DFT results

substitutional fluorine impurity (F_O) in low-density (5.53 g cm⁻³) amorphous InGaZnO4, site-averaged (n = 3), defect anion environment 2 In + 1 Zn, E_F at the conduction band minimum, reference states ½F2 and ½O2 by HSE (remark: a learned potential made the glass; not checked against measurements) → defect formation energy, q = +1 -1.16 eV
AlCpI adsorbed on Al/Co-terminated CoAl(110) by r2SCAN+rVV10//rev-vdW-DF2 (remark: the same calculation in rev-vdW-DF2 missed its lab check; the slab's lower magnetic state isn't used) → formation energy (reference phases: Al(s), CH4(g), HI(g), H2(g)) 2.11 eV
AlH(CH3)2Cl adsorbate on γ-phase TiAl(110) with Al termination by RPBE//rev-vdW-DF2 (remark: the same calculation in rev-vdW-DF2 missed its lab check; a bond is so stretched that an adsorbate may be little more than its pieces; some starts fell apart, so it may be short-lived) → formation energy (reference phases: Al(s), CH4(g), HCl(g), H2(g)) -0.11 eV
AlClI3 adsorbate on Al3Ti(110), Al-terminated by r2SCAN+rVV10//rev-vdW-DF2 (remark: the same calculation in rev-vdW-DF2 missed its lab check; a bond is so stretched that an adsorbate may be little more than its pieces) → formation energy (reference phases: Al(s), HCl(g), HI(g), H2(g)) -6.06 eV
BO adsorbate on CoSi2(111), Si-terminated by RPBE//rev-vdW-DF2 (remark: the same calculation in rev-vdW-DF2 missed its lab check) → energy of formation from BH3(g), H2O(g) and H2(g) -1.54 eV
adsorbed SiHCl2 on the Mo–Si-terminated t-MoSi2(110) surface (t = tetragonal) by optB88-vdW//rev-vdW-DF2 (remark: the same calculation in rev-vdW-DF2 missed its lab check) → energy of formation from HCl(g), SiH4(g) and H2(g) -3.06 eV
cyclo[CH(SiCl)CHCHCHCH] adsorbed on Si-terminated PtSi(011) (axes b < a < c) by optB88-vdW//rev-vdW-DF2 (remark: the same calculation in rev-vdW-DF2 missed its lab check) → formation energy referenced to gas-phase HCl, SiH4, CH4 and H2 3.16 eV
interstitial molecular N2 in amorphous In-Ga-Zn-O with In:Ga:Zn of 5:1:3, mean for sites next to voids, Fermi energy at the conduction band edge, with respect to gaseous N2 by HISS (remark: a learned potential made the glass; not checked against measurements; without dispersion) → defect formation energy, q = 0 1.43 eV
amorphous indium zinc oxide (In:Zn = 5:1 in atomic ratio) with interstitial oxygen, at a site where it rests at charge 0 as a peroxide ion, with O bonded to Zn at 2.05 Å, In at 2.30 Å, In at 2.37 Å, and O bonded to In at 2.12 Å, In at 2.23 Å, In at 2.39 Å, Fermi level at the conduction band minimum, against ½O2 by DD-PBE0 (remark: a learned potential made the glass; not checked against measurements, and a related check on crystals missed; a single hole may be bound too weakly; one site in one model; includes a lasting rearrangement of the glass) → defect formation energy, q = -1 0.00 eV
O_i point defect near the SiO2-on-Si3N4 interface, 2.9 Å into the amorphous Si3N4 from interface 1, bonded to 2 Si at charge +1, bonded to 2 Si at charge -2, Fermi level at the VBM of amorphous Si3N4, against O2 molecules by r²SCAN (remark: one site in one model; includes a wider rearrangement of the stack; not checked against measurements) → formation energy (q = +1) -3.29 eV, formation energy (q = 0) -3.36 eV
SiHCH3 adsorbed on Si-terminated IrSi(011) (axes b < a < c) by RPBE//rev-vdW-DF2 (remark: the same calculation in rev-vdW-DF2 missed its lab check) → energy of formation from CH4(g), SiH4(g) and H2(g) -0.55 eV
CCHCHCC adsorbed on NiAl(110) exposing both Al and Ni atoms by optB88-vdW//rev-vdW-DF2 (remark: the same calculation in rev-vdW-DF2 missed its lab check) → ΔE_form (ref. CH4(g) and H2(g)) 7.34 eV
O_i near the a-SiO2/a-InGaZnO4 interface, depth of 1.6 Å in amorphous SiO2 from interface 2, 2 O neighbor(s) in charge state +2, 2 Si neighbor(s) in charge state -2, E_F = E_VBM of a-InGaZnO4, referenced to molecular O2 by HISS (remark: one site in one model; not converged with the cell's size; not checked against measurements) → formation energy (q = 0) 1.31 eV
amorphous indium gallium oxide (In:Ga = 1:5 in atomic ratio) with interstitial oxygen, E_F = E_c, μ = ½E(O2), O_a–O_b peroxo species when q = 0, r(O_a–Ga) = 1.97, 2.01 Å, r(O_b–Ga) = 1.92, 2.02 Å by HISS (remark: a learned potential made the glass; not checked against measurements, and a related check on crystals missed; one site in one model) → defect formation energy, q = 0 0.94 eV, defect formation energy, q = -2 -2.60 eV
MoHCp adsorbed on Mo(321) by optB88-vdW//rev-vdW-DF2 (remark: the same calculation in rev-vdW-DF2 missed its lab check) → formation energy referenced to solid Mo and gas-phase CH4 and H2 3.33 eV
interstitial O in a non-crystalline In-Ga-Zn mixed oxide (In:Ga:Zn = 1:3:2 by moles of metal), at a site where it rests at charge 0 as a peroxide ion, with O bonded to Zn at 1.98 Å, Zn at 2.07 Å, and O bonded to Ga at 1.85 Å, Ga at 2.13 Å, Fermi level at the conduction band minimum, against ½O2 by HSE06 (relaxed in HSE06) (remark: a learned potential made the glass; not checked against measurements, and a related check on crystals missed; one site in one model) → defect formation energy, q = 0 0.98 eV
single N-for-O substitution in an amorphous oxide with cation composition In:Ga:Zn = 4:1:1, at an O site with original In–O bond lengths of 2.07, 2.10 and 2.23 Å, E_F at the CBM, referenced to ½N2 and ½O2 by DD-PBE0 (remark: a learned potential made the glass; not checked against measurements, and a related check on crystals missed; one site in one model) → defect formation energy, q = +1 4.84 eV, defect formation energy, q = -1 4.08 eV
CH3N(C)CH2C(CH)O on Ni(111) by r2SCAN+rVV10//rev-vdW-DF2 (remark: the same calculation in rev-vdW-DF2 missed its lab check) → formation energy referenced to gas-phase CH4, NH3, H2O and H2 6.19 eV
atomic H adsorbed on Co/Si-terminated CoSi(100) precovered with 13.7 Si per nm², 1.17 nm² cell by RPBE//rev-vdW-DF2 (remark: the same calculation in rev-vdW-DF2 missed its lab check on clean surfaces) → formation energy referenced to gas-phase H2 -0.48 eV, adsorption energy penalty vs. the clean surface (positive = weaker binding) -0.36 eV
[CH3][N]1[Si]2[N]([CH3])[C]12[CH3] adsorbed on Co(0001) by optB88-vdW//rev-vdW-DF2 (remark: the same calculation in rev-vdW-DF2 missed its lab check) → formation energy referenced to gas-phase CH4, NH3, SiH4 and H2 2.24 eV
CH3O on Ni-terminated δ-Ni2Si(100), indexed with b < a < c by rev-vdW-DF2 (remark: this method missed its lab check) → energy of formation from CH4(g), H2O(g) and H2(g) 0.33 eV
Ru(10-15) with adsorbed cyclo-CCCHCH(O)CHCH by r2SCAN+rVV10//rev-vdW-DF2 (remark: the same calculation in rev-vdW-DF2 missed its lab check) → energy of formation from H2O(g), CH4(g) and H2(g) 6.26 eV
CH2C(O)CHC(CH2)O on Pt(111) by optB88-vdW//rev-vdW-DF2 (remark: the same calculation in rev-vdW-DF2 missed its lab check) → energy of formation from CH4(g), H2O(g) and H2(g) 5.36 eV
BC adsorbate on Mo3Si(110), Si-terminated by optB88-vdW//rev-vdW-DF2 (remark: the same calculation in rev-vdW-DF2 missed its lab check) → energy of formation from BH3(g), CH4(g) and H2(g) 0.86 eV
CH2C(O)CHC(CH2)O adsorbed on Rh(211) by optB88-vdW//rev-vdW-DF2 (remark: the same calculation in rev-vdW-DF2 missed its lab check) → energy of formation from CH4(g), H2O(g) and H2(g) 4.15 eV
single F-for-O substitution in an amorphous oxide with cation composition In:Ga:Zn = 2:1:1, parent site O, CN = 4: Zn 1.97 Å, In 2.16 Å, In 2.18 Å, In 2.26 Å, Fermi level: CBM, references: ½F2, ½O2 by DD-PBE0 (remark: a learned potential made the glass; not checked against measurements; one site in one model) → defect formation energy, q = +1 -0.89 eV, defect formation energy, q = -1 -0.09 eV
vacant O site near the boundary between non-crystalline Al2O3 and non-crystalline InGa3Zn2O8, z = 4.2 Å into a-Al2O3 (z = 0 at interface 1), bonding neighbors: 4 Al, E_F = 0 at the a-InGa3Zn2O8 VBM, O2 molecules as chemical potential reference by HISS (remark: one site in one model; a lower structure may be missing; not checked against measurements) → formation energy (q = +2) -1.93 eV
MoO(NH)Cl4 adsorbed on the Mo/N-terminated (001) surface of β-Mo2N by RPBE//rev-vdW-DF2 (remark: the same calculation in rev-vdW-DF2 missed its lab check) → formation energy E_f with respect to solid molybdenum and gaseous HCl, NH3, H2O and H2 -2.73 eV
cyclo[CH2CH2CHCHCH]* on Si-terminated HfSi(210) (b < c < a setting) by rev-vdW-DF2 (remark: this method missed its lab check) → ΔE_form (ref. CH4(g) and H2(g)) 4.58 eV
vacant O site near the boundary between non-crystalline Al2O3 and non-crystalline InGaZn4O7, z = 3.0 Å into a-Al2O3 (z = 0 at interface 1), bonding neighbors: 3 Al, E_F = 0 at the a-InGaZn4O7 VBM, O2 molecules as chemical potential reference by HSE (remark: one site in one model; includes a wider rearrangement of the stack; not converged with the cell's size; not checked against measurements) → formation energy (q = +1) 4.13 eV
Al(acac)I adsorbed on Al-terminated θ-CuAl2(001), acac: acetylacetonate by optB88-vdW//rev-vdW-DF2 (remark: the same calculation in rev-vdW-DF2 missed its lab check; the surface itself rearranges) → formation energy E_f with respect to solid aluminum and gaseous CH4, H2O, HI and H2 0.13 eV
atomic N adsorbed on N/Ti-terminated TiN(100) by rev-vdW-DF2 (remark: this method missed its lab check) → ΔE_form (ref. NH3(g) and H2(g)) 1.85 eV